Computed values

According to DFT-HSE06, a defect pair of a chlorine atom occupying an oxygen lattice site and a calcium atom occupying a zirconium lattice site (Cl_O–Ca_Zr) in m-zirconium dioxide (charge -2, spin 1/2, on the O site with 3 Zr at a mean 2.09 Å, about C1 symmetry, nucleus: O with 4 Zr at 2.13 to 2.23 Å, 2.16 Å from the atom with the most spin) has a ¹⁷O hyperfine coupling (Axx + Ayy + Azz)/3 of 0.30 MHz, a ¹⁷O anisotropic hfi parameter (A∥ − a)/2 of -2.82 MHz, an electric quadrupole interaction constant eQV_zz/h of O-17 of -1.01 MHz, a η of 0.73, a N↑ − N↓ in the atom's Voronoi cell of 0.038 electrons and an atomic p spin population ρp (PAW sphere) of 0.003 electrons.
At the DD-PBE0 on HSE06 geometries level, a magnesium atom occupying a hafnium lattice site (Mg_Hf) in o-hafnia in Pca2₁ (charge -1, spin 1/2, about C1 symmetry, nucleus: O with 3 Hf at 2.05 to 2.15 Å, 2.76 Å from the atom with the most spin) (remark: this charge is never the stable one; the electron may be partly the host's own) shows a ¹⁷O hyperfine coupling (Axx + Ayy + Azz)/3 of -5.17 MHz, a ¹⁷O anisotropic hfi parameter (A∥ − a)/2 of -4.48 MHz, an electric quadrupole interaction constant eQV_zz/h of O-17 of 2.37 MHz and a N↑ − N↓ in the atom's Voronoi cell of 0.023 electrons.
At the DFT-HSE06 level, a defect pair of a lanthanum atom occupying an aluminum lattice site and a calcium atom occupying an aluminum lattice site (La_Al–Ca_Al) in sapphire (aluminum oxide) (charge 0, spin 1/2, about C1 symmetry, nucleus: O with 4 Al at 1.85 to 1.99 Å, 2.58 Å from the atom with the most spin) shows a ¹⁷O hyperfine coupling (Axx + Ayy + Azz)/3 of -2.73 MHz, a ¹⁷O anisotropic hfi parameter (A∥ − a)/2 of -3.83 MHz, an electric quadrupole interaction constant eQV_zz/h of O-17 of 2.43 MHz, a η of 0.56, a N↑ − N↓ in the atom's Voronoi cell of 0.020 electrons and an integrated s spin density inside the atomic PAW sphere of 0.001 electrons.